First-principles data

| Formula | Symmetry | Method | Volume [Å³/atom] |
|---|---|---|---|
| AgRuS3 | P21 | r2SCAN+rVV10 | 16.7 |
| YCoMnO5 | Pbam | r2SCAN+U | 10.7 |
| YCu3O6 | P21/c | r2SCAN meta-GGA | 10.8 |
| Zr2TaW2C3 | I4/mmm | r2SCAN meta-GGA | 13.4 |
| Zn2Sb2S5 | P63/mmc | r2SCAN+rVV10 | 22.6 |
| YNi4PSe4 | C2/m | r2SCAN+rVV10 | 19.6 |
| YFeGeH | P4/nmm | r2SCAN meta-GGA | 14.7 |
| Y2Ni2O5 | C2/m | r2SCAN+U | 11.4 |